Crystal  Symmetry  Method  Result
Hf₂CuN (hafnium copper nitride)  Cmcm  r²SCAN  unscreened plasma energy of free electrons 3.56 eV; least unscreened plasma energy over polarisations 2.70 eV; lowest plasmon 15.85 eV; plasmonic quality −ε1/ε2 at 633 nm 0.08; sunlight absorbed by an opaque piece 44 %; daylight through a 10 nm film 26 %
Ti₂NiB₂ (titanium nickel boride)  Cmmm  r²SCAN  unscreened plasma energy of free electrons 4.13 eV; least unscreened plasma energy over polarisations 2.63 eV; lowest plasmon 20.63 eV; sunlight absorbed by an opaque piece 46 %; daylight through a 10 nm film 22 %; width of hyperbolic range 0.00 eV
SrPdAgSi₂ (strontium palladium silver silicide)  I-4m2  r²SCAN  unscreened plasma energy of free electrons 5.36 eV; least unscreened plasma energy over polarisations 4.87 eV; lowest plasmon 13.80 eV; plasmonic quality −ε1/ε2 at 633 nm 0.60; sunlight absorbed by an opaque piece 41 %; daylight through a 10 nm film 49 %
ordered Ba₀.₅Sr₀.₅  P-6m2  r²SCAN  unscreened plasma energy of free electrons 1.52 eV; least unscreened plasma energy over polarisations 1.33 eV; lowest plasmon 4.41 eV; width of clear window above plasmon 0.19 eV; plasmonic quality −ε1/ε2 at 633 nm 0.13; sunlight absorbed by an opaque piece 47 %
PrTl3  Pm-3m  r²SCAN  unscreened plasma energy of free electrons 5.91 eV; lowest plasmon 10.93 eV; plasmonic quality −ε1/ε2 at 633 nm 0.77; sunlight absorbed by an opaque piece 27 %; daylight through a 10 nm film 23 %; mean interband ε2 from 800 to 2500 nm 45
Ca₂Zn₂Si₃ (calcium zinc silicide)  Cmcm  r²SCAN  unscreened plasma energy of free electrons 2.53 eV; least unscreened plasma energy over polarisations 1.60 eV; lowest plasmon 14.60 eV; sunlight absorbed by an opaque piece 49 %; daylight through a 10 nm film 24 %; width of hyperbolic range 0.23 eV
TaRhAu intermetallic  Imm2  r²SCAN  unscreened plasma energy of free electrons 3.48 eV; least unscreened plasma energy over polarisations 2.57 eV; lowest plasmon 12.64 eV; sunlight absorbed by an opaque piece 50 %; daylight through a 10 nm film 18 %; width of hyperbolic range 0.00 eV
NbPtZn  P63/mmc  r²SCAN  unscreened plasma energy of free electrons 5.03 eV; least unscreened plasma energy over polarisations 3.71 eV; lowest plasmon 14.90 eV; plasmonic quality −ε1/ε2 at 633 nm 0.24; sunlight absorbed by an opaque piece 37 %; daylight through a 10 nm film 13 %
V₂WRu intermetallic  P4/mmm  r²SCAN  unscreened plasma energy of free electrons 4.73 eV; least unscreened plasma energy over polarisations 4.66 eV; lowest plasmon 11.90 eV; plasmonic quality −ε1/ε2 at 633 nm 0.04; sunlight absorbed by an opaque piece 34 %; daylight through a 10 nm film 12 %
ScZr2Ti3N6  C2/m  r²SCAN  unscreened plasma energy of free electrons 6.04 eV; least unscreened plasma energy over polarisations 5.73 eV; lowest plasmon 14.96 eV; plasmonic quality −ε1/ε2 at 633 nm 2.9; sunlight absorbed by an opaque piece 27 %; daylight through a 10 nm film 72 %
SrPt₂SnSb (strontium platinum tin antimonide)  P2₁/m  r²SCAN  unscreened plasma energy of free electrons 4.09 eV; least unscreened plasma energy over polarisations 2.39 eV; lowest plasmon 12.12 eV; plasmonic quality −ε1/ε2 at 633 nm 0.53; sunlight absorbed by an opaque piece 40 %; daylight through a 10 nm film 35 %
Ca₂Rh₄InSn₃ intermetallic  P-4m2  r²SCAN  unscreened plasma energy of free electrons 3.89 eV; least unscreened plasma energy over polarisations 3.45 eV; lowest plasmon 12.26 eV; plasmonic quality −ε1/ε2 at 633 nm 0.56; sunlight absorbed by an opaque piece 37 %; daylight through a 10 nm film 35 %
C₂OS₃Y₆  C2/m  r²SCAN  unscreened plasma energy of free electrons 4.13 eV; least unscreened plasma energy over polarisations 3.87 eV; lowest plasmon 13.65 eV; sunlight absorbed by an opaque piece 60 %; daylight through a 10 nm film 63 %; width of hyperbolic range 0.00 eV
LaPt₂Sb₂ (lanthanum platinum antimonide)  P2₁/m  r²SCAN  unscreened plasma energy of free electrons 3.51 eV; least unscreened plasma energy over polarisations 2.63 eV; lowest plasmon 13.33 eV; sunlight absorbed by an opaque piece 46 %; daylight through a 10 nm film 26 %; width of hyperbolic range 0.00 eV
LaZnSn₂ intermetallic  P4/nmm  r²SCAN  unscreened plasma energy of free electrons 4.60 eV; least unscreened plasma energy over polarisations 2.92 eV; lowest plasmon 13.17 eV; sunlight absorbed by an opaque piece 43 %; daylight through a 10 nm film 22 %; width of hyperbolic range 0.00 eV
Ca3Pd4Al7  C2/m  r²SCAN  unscreened plasma energy of free electrons 4.05 eV; least unscreened plasma energy over polarisations 2.73 eV; lowest plasmon 13.54 eV; plasmonic quality −ε1/ε2 at 633 nm 0.63; sunlight absorbed by an opaque piece 32 %; daylight through a 10 nm film 27 %
AsPtS₄  C2/m  r²SCAN+rVV10  unscreened plasma energy of free electrons 1.94 eV; least unscreened plasma energy over polarisations 0.94 eV; lowest plasmon 21.22 eV; interband onset 0.61 eV; sunlight absorbed by an opaque piece 64 %; daylight through a 10 nm film 47 %
Ag₆ZnSb (silver zinc antimonide)  P-1  r²SCAN  unscreened plasma energy of free electrons 5.20 eV; least unscreened plasma energy over polarisations 4.40 eV; plasmonic quality −ε1/ε2 at 633 nm 0.60; sunlight absorbed by an opaque piece 31 %; daylight through a 10 nm film 22 %; width of hyperbolic range 0.00 eV
TaNbGe2As2  P4mm  r²SCAN  unscreened plasma energy of free electrons 2.56 eV; least unscreened plasma energy over polarisations 2.27 eV; lowest plasmon 19.76 eV; sunlight absorbed by an opaque piece 52 %; daylight through a 10 nm film 20 %; width of hyperbolic range 0.00 eV
Y₃Cu₂Ga₇ intermetallic  Cmmm  r²SCAN  unscreened plasma energy of free electrons 4.63 eV; least unscreened plasma energy over polarisations 2.65 eV; lowest plasmon 14.17 eV; plasmonic quality −ε1/ε2 at 633 nm 0.22; sunlight absorbed by an opaque piece 38 %; daylight through a 10 nm film 25 %
Mg₈RuPd₂ intermetallic  Immm  r²SCAN  unscreened plasma energy of free electrons 4.71 eV; least unscreened plasma energy over polarisations 3.70 eV; lowest plasmon 12.38 eV; plasmonic quality −ε1/ε2 at 633 nm 0.28; sunlight absorbed by an opaque piece 35 %; daylight through a 10 nm film 23 %
BaMgGa2Si  Imm2  r²SCAN  unscreened plasma energy of free electrons 2.73 eV; least unscreened plasma energy over polarisations 2.21 eV; lowest plasmon 12.08 eV; sunlight absorbed by an opaque piece 46 %; daylight through a 10 nm film 20 %; width of hyperbolic range 0.00 eV
CaMg₂Ga₆ intermetallic  Immm  r²SCAN  unscreened plasma energy of free electrons 4.50 eV; least unscreened plasma energy over polarisations 3.08 eV; lowest plasmon 13.35 eV; sunlight absorbed by an opaque piece 40 %; daylight through a 10 nm film 12 %; width of hyperbolic range 0.15 eV
Sc6CoP2  P-62m  r²SCAN  unscreened plasma energy of free electrons 2.05 eV; least unscreened plasma energy over polarisations 1.36 eV; lowest plasmon 15.98 eV; sunlight absorbed by an opaque piece 51 %; daylight through a 10 nm film 31 %; width of hyperbolic range 0.00 eV
YGaSn₂ intermetallic  I4/mmm  r²SCAN  unscreened plasma energy of free electrons 5.52 eV; least unscreened plasma energy over polarisations 4.69 eV; lowest plasmon 13.88 eV; plasmonic quality −ε1/ε2 at 633 nm 0.23; sunlight absorbed by an opaque piece 29 %; daylight through a 10 nm film 10 %
YRuBN  P4/nmm  r²SCAN  unscreened plasma energy of free electrons 4.81 eV; least unscreened plasma energy over polarisations 2.12 eV; lowest plasmon 16.93 eV; sunlight absorbed by an opaque piece 43 %; daylight through a 10 nm film 43 %; width of hyperbolic range 0.69 eV
Ba₃Ru₂Sn₇ intermetallic  Cmmm  r²SCAN  unscreened plasma energy of free electrons 2.42 eV; least unscreened plasma energy over polarisations 1.84 eV; lowest plasmon 11.44 eV; plasmonic quality −ε1/ε2 at 633 nm 0.14; sunlight absorbed by an opaque piece 44 %; daylight through a 10 nm film 36 %
Pd8In2Se  P4/mmm  r²SCAN  unscreened plasma energy of free electrons 2.97 eV; least unscreened plasma energy over polarisations 2.85 eV; plasmonic quality −ε1/ε2 at 633 nm 0.48; sunlight absorbed by an opaque piece 35 %; daylight through a 10 nm film 23 %; width of hyperbolic range 0.00 eV
ScMg5Pd2  Immm  r²SCAN  unscreened plasma energy of free electrons 5.18 eV; least unscreened plasma energy over polarisations 5.13 eV; lowest plasmon 11.10 eV; plasmonic quality −ε1/ε2 at 633 nm 1.0; sunlight absorbed by an opaque piece 26 %; daylight through a 10 nm film 32 %
Sr₄Zn₃In intermetallic  I4/mmm  r²SCAN  unscreened plasma energy of free electrons 3.92 eV; least unscreened plasma energy over polarisations 3.86 eV; lowest plasmon 9.49 eV; plasmonic quality −ε1/ε2 at 633 nm 0.56; sunlight absorbed by an opaque piece 33 %; daylight through a 10 nm film 36 %
SrCuGe  I41md  r²SCAN  unscreened plasma energy of free electrons 3.81 eV; least unscreened plasma energy over polarisations 3.70 eV; lowest plasmon 12.55 eV; plasmonic quality −ε1/ε2 at 633 nm 0.58; sunlight absorbed by an opaque piece 47 %; daylight through a 10 nm film 44 %
BaCu₄Ga₄ intermetallic  I4/m  r²SCAN  unscreened plasma energy of free electrons 2.87 eV; least unscreened plasma energy over polarisations 2.34 eV; lowest plasmon 11.70 eV; plasmonic quality −ε1/ε2 at 633 nm 0.10; sunlight absorbed by an opaque piece 37 %; daylight through a 10 nm film 16 %